Simulation summary

[r²SCAN] Y3SbS6 (space group Cmc21): electron DOS effective mass = 1.7 m_0, conduction-band effective DOS at 300 K = 5.5e+19 cm^-3, splitting between the lowest and second-lowest conduction bands = 0.43 eV, effective mass of holes = 1.9 m_0, hole DOS effective mass = 3.3 m_0, valence band effective density of states N_v at 300 K = 1.5e+20 cm^-3
[r2SCAN+rVV10] monoclinic potassium sodium lithium bromide (KNaLiBr3) (space group #11): electron DOS effective mass = 0.38 m_0, conduction-band effective DOS at 300 K = 5.9e+18 cm^-3, splitting between the lowest and second-lowest conduction bands = 1.14 eV, effective mass of holes = 3.6 m_0, hole DOS effective mass = 5.6 m_0, valence band effective density of states N_v at 300 K = 3.3e+20 cm^-3
[r²SCAN] triclinic strontium actinium rhenium oxide (Sr2AcReO6) (space group #2): electron DOS effective mass = 1.7 m_0, conduction-band effective DOS at 300 K = 5.7e+19 cm^-3, E(next same-spin CB) − E(lowest CB) = 0.60 eV, effective mass of holes = 4.9 m_0, hole DOS effective mass = 5.6 m_0, valence band effective density of states N_v at 300 K = 3.3e+20 cm^-3
[r2SCAN+rVV10] monoclinic thallium tin sulfide (Tl2Sn2S3) (space group #15): electron DOS effective mass = 0.39 m_0, conduction-band effective DOS at 300 K = 6.1e+18 cm^-3, splitting between the lowest and second-lowest conduction bands = 0.47 eV, effective mass of holes = 0.77 m_0, hole DOS effective mass = 1.5 m_0, valence band effective density of states N_v at 300 K = 4.7e+19 cm^-3
[r2SCAN+U] rhombohedral cobalt tin oxide (CoSnO3) (space group #161): electron DOS effective mass = 0.29 m_0, conduction-band effective DOS at 300 K = 3.8e+18 cm^-3, E(next same-spin CB) − E(lowest CB) = 1.83 eV, effective mass of holes = 4.7 m_0, hole DOS effective mass = 7.1 m_0, valence band effective density of states N_v at 300 K = 4.7e+20 cm^-3
[r²SCAN] tetragonal potassium magnesium zinc fluoride (K2MgZnF6) (space group #123): electron DOS effective mass = 0.55 m_0, conduction-band effective DOS at 300 K = 1e+19 cm^-3, splitting between the lowest and second-lowest conduction bands = 3.66 eV, effective mass of holes = 2.2 m_0, hole DOS effective mass = 3.7 m_0, valence band effective density of states N_v at 300 K = 1.8e+20 cm^-3
[r²SCAN] Ag3Sc(PO4)2 (space group C2/m): electron DOS effective mass = 0.63 m_0, conduction-band effective DOS at 300 K = 1.3e+19 cm^-3, splitting between the lowest and second-lowest conduction bands = 2.24 eV, effective mass of holes = 6.5 m_0, hole DOS effective mass = 13 m_0, valence band effective density of states N_v at 300 K = 1.2e+21 cm^-3
[r²SCAN] orthorhombic sodium calcium bismuth oxide (Na3Ca2BiO6) (space group #70): electron DOS effective mass = 0.53 m_0, conduction-band effective DOS at 300 K = 9.6e+18 cm^-3, splitting between the lowest and second-lowest conduction bands = 0.71 eV, effective mass of holes = 4.6 m_0, hole DOS effective mass = 8.3 m_0, valence band effective density of states N_v at 300 K = 6e+20 cm^-3